Calculated properties

BeHg3Te4 (I-42m) by r²SCAN+rVV10 => shear modulus 18 GPa, E-modulus 47 GPa
LaBr2F (P63/mmc) by HSE06 hybrid DFT => calculated minimum direct band gap 5.11 eV, calculated band gap with SOC 4.98 eV
PtCa2O4 (Pbam), (110) facet by r2SCAN meta-GGA => specific surface energy 1.2 J m-2
CrGe2 (P6222) by DFT (PBEsol) => shear modulus 110 GPa, E-modulus 268 GPa
Cu8Ge (Cmcm) by r²SCAN+rVV10, for its lowest face => surface formation energy per unit area 1.51 J m-2, Φ 4.82 eV
SnGeC2 (I-42d), non-spin-polarized by r²SCAN+rVV10 => crystal density 6.50 g/cm3, E_coh per atom 5.18 eV atom⁻¹
WYN2 (Pnma), (103) facet by r2SCAN meta-GGA => WF 3.8 eV
BiNaO2 (C2/c) by r2SCAN meta-GGA (remark: no self-trapped carrier was found) => stabilisation energy of the self-trapped hole relative to the delocalised hole 0.00 eV
NbTaTi (Fmm2) by r2SCAN meta-GGA => crystal density 10.01 g/cm3, energy above the lowest-energy combination of other phases 46 meV atom⁻¹, E_coh per atom 6.32 eV atom⁻¹, D(E_F) 1.38 per eV per atom
chalcopyrite MgSiAs2 (I-42d) by r2SCAN meta-GGA => elongation of the equilibrium crystal shape 1, Wulff shape flatness 1.03, fraction of the Wulff shape covered by the predominant {hkl} family 58 %, mean specific surface energy of the Wulff polyhedron 0.752 J m-2, formation energy of a 5 nm nanoparticle -0.278 eV atom⁻¹, Wulff shape sphericity Ψ 0.92
Ca3InSn3 (Imm2) by r²SCAN+rVV10 => bulk modulus B_0 42 GPa
CuPt7Rh16 (Cm) by r2SCAN meta-GGA => magnetization M 0.0 μB per atom
Ga3RhY3 (Cmcm), neutral vacant Ga site, Ga-rich regime by r2SCAN meta-GGA => formation energy 1.6 eV
C15 Mo2Zr, (111) facet by RPBE => oxygen adsorption energy calculated with the RPBE functional -2.14 eV, carbon adsorption energy calculated with the RPBE functional 1.20 eV, ΔE_C* − ΔE_O* (RPBE) 3.34 eV
ZnBeTa (Imma), (211) facet by r2SCAN meta-GGA => WF 4.2 eV
AuY2 (Pnma) by r2SCAN meta-GGA => elongation of the equilibrium crystal shape 1, Wulff shape flatness 1.002, fraction of the Wulff shape covered by the predominant {hkl} family 24 %, mean specific surface energy of the Wulff polyhedron 1.20 J m-2, formation energy of a 5 nm nanoparticle -0.463 eV atom⁻¹, Wulff shape sphericity Ψ 0.97